First-principles data

Within DFT (r2SCAN), an O atom (bonded to 1 In, 1 Ga and 2 Zn; 3.69 Å from the defect) at an O vacancy (charge +2; the missing O was bonded to 2 In and 2 Zn; nearest metals In at 2.0 Å, Zn at 2.3 Å, Zn at 2.3 Å, In at 3.0 Å and Zn at 3.4 Å) in amorphous In-Ga-Zn oxide (In:Ga:Zn = 3:1:1) (remark: such values missed their lab check; a learned potential made the glass; includes a lasting rearrangement of the glass) is found to have a ¹⁷O QCC (C_Q) of -2.82 MHz and a η (EFG) of 0.43.

An O atom (bonded to 2 In and 1 Ga; 2.80 Å from the defect) at an O vacancy (charge 0; the missing O was bonded to 2 In and 1 Ga; nearest metals In at 1.9 Å, In at 1.9 Å, Ga at 3.0 Å, In at 3.1 Å and Ga at 3.5 Å) in InGaZnO4 with an amorphous structure was studied in LAK on r2SCAN geometries (remark: such values missed their lab check; a learned potential made the glass), where its ¹⁷O QCC (C_Q) equals 4.43 MHz.

Within r2SCAN with semicore states, an O atom (bonded to 1 In and 3 Zn at 1.88 to 2.13 Å) in amorphous In-Ga-Zn oxide (In:Ga:Zn = 1:1:4) (defect-free, quenched sample 4) (remark: such values missed their lab check; a learned potential made the glass) is found to have a ¹⁷O QCC (C_Q) of -1.89 MHz.